crystal & space group & case & functional & remark & lowest resonance frequency in phonon scattering from the phase shifts, including broad resonances [THz] \\
\hline
alpha-Al2O3 & - & P interstitial defect (P_i), defect charge of -1 & PBEsol (partly with r2SCAN force constants) + T-matrix & not checked against measurements; the defect's scattering is probably a little low; a charged defect's resonance can depend on the cell's size & 3.9 \\
β-Si3N4 & P6_3/m & Ga replacing Si (Ga_Si), neutral charge state with 1 unpaired electron & r2SCAN + T-matrix & not checked against measurements; leaves out scattering by the defect's spin or reorientation; this method makes the pure crystal's conductivity far too high; sensitive to a small gap between the defect's levels & 5.0 \\